- WMgN2 (No. 187): DFT-r2SCAN heat of formation -1.03 eV/atom
- CsSi21As3 (No. 162): DFT-r2SCAN heat of formation -0.05 eV/atom
- Ta2In2SrO7 (No. 139): r²SCAN+rVV10 heat of formation -2.61 eV/atom
- Ca7K2 (No. 164): r²SCAN+rVV10 heat of formation 0.04 eV/atom
- AgScSi (No. 216): DFT-r2SCAN heat of formation -0.39 eV/atom
- Sn7Sr16PoO32 (No. 10): DFT-r2SCAN heat of formation -2.58 eV/atom
- V2O5 (C2/m): DFT-r2SCAN heat of formation -2.46 eV/atom [expt.: V2O5 (Pmmn): formation enthalpy = -1600 kJ/mol (298 K)]
- Pt2SnO6 (P-31m): r²SCAN+rVV10 heat of formation -0.98 eV/atom
- Ta2Ti2Pt3O12 (No. 201): DFT-r2SCAN heat of formation -2.17 eV/atom
- half-Heusler HfNiSn (F-43m): r²SCANh heat of formation -0.72 eV/atom
- Al4Zn2Ag3Pd3 (No. 164): revTPSS heat of formation -0.43 eV/atom
- NaK3O (No. 221): DFT-r2SCAN heat of formation -0.57 eV/atom